Task: estimate the r²SCAN+rVV10 result for tetragonal Ba2CaWO6 (001) covered by cubic Au (100) (remark: this method failed a lab check: work of separation).
Answer: W_sep 0.98 J/m²

Task: estimate the r²SCAN+rVV10 result for hexagonal WN (0001) covered by hexagonal La (0001).
Answer: W_sep 4.93 J/m², closest atomic contact across the interface 2.30 Å and junction contact potential -3.75 eV

Q: What does r²SCAN+rVV10 give for orthorhombic Cr3C (010) covered by cubic MgPd (110)?
A: The W_sep is 3.54 J/m², the closest atomic contact across the interface is 2.42 Å and the junction contact potential is -0.49 eV.

Task: estimate the r²SCAN+rVV10 result for the interface between Al3Sc (111) and ScB2 (10−11) (aluminium diboride type).
Answer: W_sep 2.44 J/m², adhesion energy W_ad (capped at twice the metal's surface energy) 2.44 J/m², equilibrium contact angle 51 degrees and equilibrium interfacial distance d_0 2.04 Å

Task: estimate the r²SCAN+rVV10 result for tetragonal Th2N2Te (101) covered by TaN (10-11) [P-6m2] (remark: this method failed a lab check: work of separation).
Answer: W_sep 2.47 J/m²

Q: What does r²SCAN+rVV10 give for tetragonal SrHBr (001) covered by rhombohedral Bi2Se3 (0001)?
A: The W_sep is 0.18 J/m², the closest atomic contact across the interface is 3.51 Å and the interfacial dipole is -0.10 eV.

Q: What does r²SCAN+rVV10 give for rhombohedral TlSbTe2 (0001) covered by trigonal Ag2BaS2 (0001)?
A: The W_sep is 0.68 J/m², the closest atomic contact across the interface is 2.80 Å and the interfacial dipole is 0.58 eV.

Task: estimate the r²SCAN+rVV10 result for cubic CaF2 (111) covered by cubic V3Sn (111) (remark: this method failed a lab check: work of separation).
Answer: W_sep 1.48 J/m²